Simulation summary

## cadmium monoxide (F4̄3m)
DFT-r2SCAN results
lattice constant a: 5.094 Å
density: 6.453 g/cm³
mean distance to the nearest neighbour: 2.206 Å
mean distance from Cd to its 4 nearest neighbours: 2.206 Å
experiment: CdO (Fm-3m): density = 8 g/cm³

## Nb₂Au (P4/nmm)
DFT-r2SCAN results
lattice constant a: 3.378 Å
lattice constant c: 9.370 Å
density: 11.89 g/cm³
mean distance to the nearest neighbour: 2.834 Å

## Na4RaP2 (R-3m), -2% uniaxial strain along [1-100]
DFT-HSE06 results
lattice constant a: 4.844 Å
lattice constant c: 26.41 Å
density: 3.482 g/cm³
mean distance to the nearest neighbour: 2.944 Å
shortest distance from Ra to its first shell of neighbours: 3.520 Å
longest distance from Ra to its first shell of neighbours: 3.697 Å

## Al₄N₃P (P3m1), 3 GPa
DFT-r2SCAN results
lattice constant a: 3.251 Å
lattice constant c: 10.70 Å
density: 3.066 g/cm³
mean distance to the nearest neighbour: 1.934 Å
shortest distance from Al to its first shell of neighbours: 1.885 Å
longest distance from Al to its first shell of neighbours: 1.949 Å

## Zn₂HgAsI₃ (Pm)
DFT-HSE06 results
lattice constant a: 7.226 Å
lattice constant b: 4.481 Å
lattice constant c: 7.706 Å
density: 5.237 g/cm³
mean distance to the nearest neighbour: 2.563 Å
β of the conventional cell: 90.50 °

## white tin (elemental tin), uniaxially strained by +1.5% along [110]
DFT-r2SCAN results
lattice constant a: 5.892 Å
lattice constant c: 3.196 Å
density: 7.108 g/cm³
mean distance to the nearest neighbour: 3.053 Å
shortest distance from Sn to its first shell of neighbours: 3.053 Å
longest distance from Sn to its first shell of neighbours: 3.196 Å
experiment: unstrained Sn (white tin, I41/amd): density = 7.3 g/cm³ (293 K); unstrained Sn (β, I41/amd): a = 5.831, c = 3.182 Å

## 1T-hafnium(IV) sulfide (P3̄m1), uniaxially strained by +2.4% along [11̄00]
r²SCAN+D3(BJ) results
lattice constant a: 3.682 Å
lattice constant c: 5.838 Å
density: 5.963 g/cm³
mean distance to the nearest neighbour: 2.535 Å
shortest distance from Hf to its first shell of neighbours: 2.535 Å
longest distance from Hf to its first shell of neighbours: 2.557 Å
experiment: unstrained HfS2 (CdI2 type, P-3m1): a = 3.625, c = 5.846 Å; unstrained HfS2 (P-3m1): density = 6.03 g/cm³

## MnGaSn (I4mm), +0.5% biaxial strain in the (001) plane
DFT-r2SCAN results
lattice constant a: 3.540 Å
lattice constant c: 8.894 Å
density: 7.251 g/cm³
mean distance to the nearest neighbour: 2.837 Å
shortest distance from Ga to its first shell of neighbours: 2.830 Å
longest distance from Ga to its first shell of neighbours: 2.969 Å

## TiCoGe (P-62m)
DFT-PBEsol results
lattice constant a: 6.086 Å
lattice constant c: 3.720 Å
density: 7.491 g/cm³
mean distance to the nearest neighbour: 2.438 Å
shortest distance from Ti to its first shell of neighbours: 2.592 Å
longest distance from Ti to its first shell of neighbours: 3.127 Å
experiment: a = 6.222, c = 3.727 Å (Fe2P type, hexagonal, X-ray diffraction)

## TiGeO4 (I-4m2), +2% biaxial strain in the (001) plane
DFT-r2SCAN results
lattice constant a: 3.783 Å
lattice constant c: 9.421 Å
density: 4.546 g/cm³
mean distance to the nearest neighbour: 1.903 Å
shortest distance from Ti to its first shell of neighbours: 1.953 Å
longest distance from Ti to its first shell of neighbours: 1.985 Å

## AlInSi₂S₆ (Cm), uniaxially strained by +2.4% along [100]
r²SCAN+D3(BJ) results
lattice constant a: 12.42 Å
lattice constant b: 3.461 Å
lattice constant c: 9.795 Å
density: 3.083 g/cm³
mean distance to the nearest neighbour: 2.218 Å
shortest distance from In to its first shell of neighbours: 2.646 Å

## Cd₄ZnS₂Te₃ (R3m)
DFT-r2SCAN results
lattice constant a: 4.377 Å
lattice constant c: 53.79 Å
density: 5.369 g/cm³
mean distance to the nearest neighbour: 2.630 Å

## Y₃Zn₂CdIn₆ (C2/m), uniaxially strained by -1% along [010]
DFT-r2SCAN results
lattice constant a: 11.08 Å
lattice constant b: 6.328 Å
lattice constant c: 7.794 Å
density: 7.285 g/cm³
mean distance to the nearest neighbour: 3.149 Å
shortest distance from Y to its first shell of neighbours: 3.153 Å

## Sc2HfPt3 (Immm)
DFT-r2SCAN results
lattice constant a: 3.423 Å
lattice constant b: 4.333 Å
lattice constant c: 15.05 Å
density: 12.70 g/cm³
mean distance to the nearest neighbour: 2.735 Å

## TiPtS2Se2 (P-3m1), at 4.5 GPa
r²SCAN+D3(BJ) results
lattice constant a: 3.503 Å
lattice constant c: 10.43 Å
density: 6.966 g/cm³
mean distance to the nearest neighbour: 2.446 Å
shortest distance from Se to its first shell of neighbours: 2.525 Å
longest distance from Se to its first shell of neighbours: 2.525 Å

## Sb₂S₂Se (R3̄m), biaxially strained by -2.25% in the (0001) plane
HSE06+D3 results
lattice constant a: 3.819 Å
lattice constant c: 29.32 Å
density: 5.199 g/cm³
mean distance to the nearest neighbour: 2.692 Å
shortest distance from Se to its first shell of neighbours: 2.938 Å
longest distance from Se to its first shell of neighbours: 2.938 Å